Q: What does r²SCAN give for a Si dangling bond (backed by three Si, a centre of the Pb family) with added F near the interface of HfO₂/SiO₂ stack on Si(110) (0.6 Å from the bottom SiO₂/Si(110) interface (interface 4), on the Si side) (remark: one site in one model; the site was built around H, so may be tight; a lower structure may be missing; not checked against measurements)?
A: The passivation reaction energy (negative if exothermic) exchanging atoms with F2 molecules (Fermi level at mid-gap of Si) is -4.88 eV and the passivation reaction energy (negative if exothermic) from HF, releasing 1/2 H2 (Fermi level at mid-gap of Si) is -2.06 eV.

Q: What does HISS give for a near-interface Ga dangling bond (three N neighbours) with an extra F, Si₃N₄ on polar-face GaN (0.6 Å from the Si₃N₄/Ga-face GaN(0001) interface (interface 1), on the GaN side) (remark: one site in one model; the site was built around H, so may be tight; a lower structure may be missing; the passivant also bonds to other atoms; not checked against measurements)?
A: The passivation reaction energy (negative if exothermic) exchanging atoms with F2 molecules (Fermi level at mid-gap of GaN) is -4.57 eV and the passivation reaction energy (negative if exothermic) from HF, releasing 1/2 H2 (Fermi level at mid-gap of GaN) is -1.53 eV.